Calculated properties

Rb2MgF2I2 (space group I4/mmm, no. 139) by HSE06 => theoretical smallest direct gap 4.600 eV
CuSnNS (space group R-3m) by PET-OMat-S (machine-learned potential) => volume 15 Å³ per atom
In2Ga3Al2As7 (space group R3m, no. 160) by r2SCAN => hole mass (harmonic mean over directions) 0.147 m_e
SrTa2O6 (space group P-31m), +2.4% biaxial strain in the (10-10) plane, other dimensions held by HSE06 (remark: doubtful) => hole mass (harmonic mean over directions) 4.570 m_e
infinite-layer SrCuO2 by vdW-DF => density of states within about 0.2 eV of the Fermi level 0.206 states/eV per atom, mean Fermi velocity 6.105 10⁵ m/s
MnIr3 (space group Cmcm, no. 63) by HISS => magnetic moment 0.0 μB per atom
CdHgSSe (space group P3m1), -0.8% biaxial strain in the (0001) plane by PBEsol+D3(BJ) => energy relative to the unstrained cell 0.825 meV/atom, mean in-plane stress, positive in tension -0.625 GPa
AsSb3S3Te3 (space group Pm, no. 6) by r²SCAN+D3(BJ) => volume 28 Å³ per atom
In3Al2N2P3 (space group R3m) by r2SCAN => volume 19 Å³ per atom
Pb2HfTiO6 (space group P4/mmm, no. 123) by WC (remark: doubtful) => electron effective mass 0.75 electron masses
NaBa4Ta3O12 (space group Im-3m) by HSE06 => electron effective mass 0.77 electron masses
Zn2SbTi3O8 (space group R-3m), on the lattice of Zn2SbNi3O8 by r2SCAN => mean distance to the nearest neighbour 1.947 Å, mean distance from the Ti site to its 6 nearest neighbours 2.022 Å
K2TlBr3 (space group Immm) by r2SCAN => volume 37 Å³ per atom
Sn2CdO3 (space group P21/m), on the lattice of Sn2ZnO3 by vdW-DF-C09 => density of states within about 0.4 eV of the Fermi level 0.169 states/eV per atom
Co2Ni3Al3 (space group Amm2, no. 38), 5 GPa by PBEsol => density of states within about 0.2 eV of the Fermi level 0.675 states/eV per atom, spin polarisation near the Fermi level -50.86 %, largest spin moment on one atom 0.703 μB
CoB (space group P-6m2, no. 187) by WC => density of states within about 0.2 eV of the Fermi level 0.427 states/eV per atom, mean Fermi velocity 2.217 10⁵ m/s
W (space group Pm-3n, no. 223), -1.5% uniaxial deformation along [110], cell otherwise fixed by r2SCAN => theoretical band gap 0.0 eV; vs measured: unstrained W (β, Pm-3n): band gap = 0 eV (a metal, no gap)
La3Cu3Sb4 (space group I-43d, no. 220), (110) biaxial strain, ε_∥ = +1.5%, ε_⊥ = 0 by r2SCAN => mean distance to the nearest neighbour 2.837 Å, shortest distance from Cu to its first shell of neighbours 2.737 Å, longest distance from Cu to its first shell of neighbours 3.066 Å
Fe10SnGe (space group C2/m, no. 12) by r2SCAN => mean distance from the Ge site to its 14 nearest neighbours 2.697 Å
CsAlAsH (space group P3m1, no. 156), (0001)-plane biaxial strain: +0.8% by TM (remark: doubtful) => electron effective mass 0.41 electron masses
Ba2SiO4 (space group P2_1/m, no. 11), (100)-plane biaxial strain: -1.2% by r2SCAN => electron effective mass 0.47 electron masses
MgCdZn4Te6 (space group P3m1, no. 156) by SCAN => electron effective mass 0.10 electron masses
V10Fe (space group C2/m, no. 12) by r²SCAN+rVV10 => volume 13 Å³ per atom
K2UO4 (space group I4/mmm, no. 139) by r2SCAN => lowest optical phonon at the zone centre (negative if imaginary) 99.75 cm⁻¹, mean electronic relative permittivity 3.562, long-wavelength refractive index (mean over directions) 1.887, birefringence (extraordinary less ordinary index) -0.246